r²SCAN+rVV10 run on CsGaSe2 (space group C2/m) finished: formation energy from the elements = -1.14 eV per atom
r²SCAN run on N8Pr3Ta3 (space group #14) finished: formation energy from the elements = -1.50 eV per atom
r²SCAN run on GeNa5O48P12Sb5Sr (space group #10) finished: formation energy from the elements = -2.19 eV per atom
r²SCAN run on Cr2N6Sr5 (space group #15) finished: formation energy from the elements = -0.97 eV per atom